Within harmonic transition-state theory on r2SCAN+rVV10//rev-vdW-DF2, N$_{2}$H$_{4}$(a) → 2 NH$_{2}$(a) over Ru(10$\bar{1}$5) (remark: the same calculation in rev-vdW-DF2 missed its lab check on barriers) is found to have a log10 k$_{f}$(200 °C) in s⁻¹ of 9.9, a log10 k$_{f}$(300 °C) in s⁻¹ of 10.6, a log10 k$_{f}$(400 °C) in s⁻¹ of 11.0, a base-10 logarithm of the per-site reverse rate constant in s⁻¹ at 300 °C and unit coverages of -12.7 and a log10 of the reactive sticking probability at 300 °C of 0.0.
A surface O atom (bonded to Ga, and to Ti of the adsorbate; 0.5 Å below the adsorbate-free surface's top heavy atom) beside the adsorbed product of the step O-H* + TiCl4 → O-TiCl3* + HCl on amorphous InGaZnO4 with 6.9 OH per nm² (coverage 0.86 per nm²) was studied in HSE06 ΔSCF on r2SCAN+rVV10 geometries (remark: its lab check passed, but had no case like this; one small patch, and a learned potential made the glass; the surface is metastable, as it has a lower form; the product may have lower forms), where its oxygen 1s ionisation energy referred to the adsorbate-free surface's vacuum level after calibration against a single measured line equals 535.89 eV and its O 1s binding energy shift relative to the substrate peak equals 1.35 eV.
The B-B pair (BSi–BC) in 4H-SiC (4H polytype, charge -1, spin 1/2, on the hexagonal site of Si and the quasi-cubic site of C, about Cs symmetry, nucleus: C with 4 Si at 1.88 to 1.91 Å, 3.14 Å from the atom with the most spin, mean of 2 alike) was studied in r2SCAN on HSE06 geometries, where its N↑ − N↓ in the atom's Voronoi cell equals 0.035 electrons.
the reaction Mo((CH3)3CN)(NH2)* → Mo((CH3)3CNH)(NH)* on Mo/N-terminated β-Mo2N(001) was studied in harmonic transition-state theory on optB88-vdW//rev-vdW-DF2 (remark: the same calculation in rev-vdW-DF2 missed its lab check on barriers; a much lower path may exist), where its 300 °C reverse rate constant, log10(k/s⁻¹) equals -5.1.
Within r2SCAN+rVV10, Mg-doped wurtzite ZnO with Mg on 16.7% of cation sites (single-domain (0001) epitaxial film, -1% biaxial strain, alloy modeled by one Zn$_{40}$Mg$_{8}$O$_{48}$ SQS) (remark: not checked against measurements) is found to have a piezoelectric coefficient e$_{33}$ of 1.24 C/m², a piezoelectric coefficient e$_{31}$ of -0.72 C/m², a piezoelectric coefficient e$_{15}$ of -0.55 C/m² and a piezoelectric stress constant e$_{31}$,f of a clamped thin film of -1.34 C/m².
cluster of 4 Sn atoms on Cu(111) (most stable three-dimensional or standing geometry) was studied in r2SCAN+rVV10, where its r$_{min}$(Sn-Sn) within the cluster equals 2.92 Å, its minimum distance to surface Cu atoms equals 2.50 Å, its Bader net charge on the supported cluster (positive = electron-deficient) equals 0.52 e, its cluster-projected net spin moment, Hirshfeld scheme equals 0.0 μB and its binding energy of the cluster to the surface, relative to the free cluster in the same frozen geometry (positive if bound) equals 6.80 eV.
Within HSE06-D3(BJ)//r2SCAN+rVV10, the etch step (*O)3Si(SH) + HF(g) + H2O(g) → (*O)3SiF + H2O(g) + H2S(g) (HF replacing SH, with H2O as the proton's relay) on single-silanol-terminated (101) surface of α-cristobalite SiO$_{2}$ with a hydroxyl density of 4.9 nm⁻² (1.63 nm² surface cell) (remark: not checked against measurements) is found to have a co-adsorption energy of the two reactant molecules (negative if bound) of -1.25 eV, a relative energy of the separated products (separated reactants = 0) of -0.63 eV, a rxn energy (sep. reactants → sep. products, best site found) of -0.68 eV, a reaction energy ΔE$_{r}$ (free reactants to adsorbed products, desorption excluded) of -1.56 eV and a ΔE for desorbing both volatile reaction products of 0.93 eV.
Within r2SCAN+rVV10, Ca-doped antipolar orthorhombic Pbca Hf$_{0.5}$Zr$_{0.5}$O$_{2}$ with 3.12% Ca on the cation sites and 1.56% charge-compensating O vacancies on the O sites (epitaxially strained to the (001) plane of the polar phase at +3% biaxial strain, in its own lowest-energy orientation, single Zr$_{16}$Hf$_{15}$CaO$_{63}$ SQS) is found to have an effective coordination number of Ca of 6.0, an average first-shell bond length of Ca of 2.343 Å, an effective coordination number of Hf of 6.6, an average first-shell bond length of Hf of 2.146 Å, an effective coordination number of Zr of 6.7 and an average first-shell bond length of Zr of 2.164 Å.